Computed values

CaSc2Se4 (space group P2/m)
functional: AMSET without the carriers' screening of phonons (r²SCAN's bands fitted to HSE06's, with spin-orbit coupling)
mobility of electrons at 300 K by AMSET: 47 cm²/(V s)
peak power factor with electrons at 300 K by AMSET: 4.2 μW/(cm K²)
Seebeck coefficient with 10¹⁹ electrons per cm³ at 300 K by AMSET: -229 μV/K
peak figure of merit with electrons at 300 K for an assumed lattice: 0.10
mobility of electrons at 300 K by AMSET along the second-best axis: 61 cm²/(V s)
rate at which polar phonons scatter electrons in the pure crystal at 300 K: 78.8 per ps

Ag3Ga2Al4 (space group P-3m1)
functional: r2SCAN meta-GGA
net magnetic moment: 0.00 μB per atom

TiTc3 (space group Fm-3m), spin-orbit: if heavy
functional: linear response in r²SCAN
electron-phonon coupling λ: 0.94

LiBa6ScTe4S6 (space group P-3)
functional: r²SCAN+rVV10
bulk modulus: 31 GPa

BaGe2O5 (space group Cmce)
functional: HSE06 hybrid DFT
net magnetic moment: 0.00 μB per atom

ZrBeSi (space group P63/mmc), spin-orbit: if heavy
functional: r2SCAN meta-GGA
phonon-limited resistivity at 300 K along the best direction in r2SCAN, with any correction for spin-orbit coupling: 14.10 μΩ cm
ratio of the highest to the lowest resistivity by direction in r2SCAN, with any correction for spin-orbit coupling: 1.06
phonon-limited resistivity at 77 K by Ziman's formula in r2SCAN, with any correction for spin-orbit coupling: 1.23 μΩ cm
rise of the phonon-limited resistivity with temperature at 300 K in r2SCAN, with any correction for spin-orbit coupling: 0.437 % per K
Drude lifetime of the electrons at 300 K: 48.9 fs
plasma energy in r2SCAN: 2.61 eV

KTlGa2Te3(131) (space group P2/m)
functional: r²SCAN+rVV10
ionization potential: 4.47 eV

Na2MgSi (space group P4/nmm)
functional: r²SCAN+rVV10
lattice thermal conductivity along a at 300 K by the Boltzmann equation in r2SCAN: 2.14 W/(m K)
lattice thermal conductivity along b at 300 K by the Boltzmann equation in r2SCAN: 2.14 W/(m K)
lattice thermal conductivity along c at 300 K by the Boltzmann equation in r2SCAN: 1.67 W/(m K)
free path beyond which half of the heat is carried at 300 K by the Boltzmann equation in r2SCAN: 7.6 nm
mean lattice thermal conductivity with one isotope of each element at 300 K by the Boltzmann equation in r2SCAN: 1.99 W/(m K)
share of the heat-carrying phonons' scattering that is by four-phonon collisions at 300 K by the Boltzmann equation in r2SCAN: 10.6 %

MgTe (space group P6422)
functional: r²SCAN+rVV10
remark: without LO-TO splitting
highest zone-center phonon frequency: 302 cm⁻¹

Ca3YO4(105) (space group I4/mmm)
functional: GGA-PBEsol
surface energy: 1.00 J/m²

Zn2PbN (space group P63/mmc)
functional: r2SCAN meta-GGA
calculated band gap: 0.00 eV

Heusler Ru2TaGa (space group Fm-3m)
functional: r2SCAN meta-GGA
net magnetic moment: 0.00 μB per atom

YRhB2O6 (space group C2/c)
functional: r2SCAN meta-GGA
formation energy: -2.50 eV per atom

ordered Ga0.5Al0.5N (space group P3m1)
functional: r2SCAN meta-GGA
volume: 10.9 Å³ per atom

Pb2Zn4O7 (space group Pna21), temperature: 300
functional: Boltzmann equation in PET-MAD, on a structure that the potential relaxed and DFT didn't
mean width of the phonons, as a share of their frequency, at 300 K by the Boltzmann equation in a learned potential: 9.75 %

Si2Te3 (space group R-3m)
functional: r²SCAN+D4
bulk modulus: 33 GPa